MgAg₅Au₆ (space group Cmmm)
functional: r²SCAN
mean ε2 over 800–2500 nm (interband only, no Drude term): 13

SrPtSnGe2 (space group I4mm)
functional: r²SCAN
mean ε2 over 800–2500 nm (interband only, no Drude term): 26

V₄Ru₅Si (space group P4/mmm)
functional: r²SCAN
mean ε2 over 800–2500 nm (interband only, no Drude term): 39

Pd₅Pt₄Au (space group P4/mmm)
functional: r²SCAN
mean ε2 over 800–2500 nm (interband only, no Drude term): 53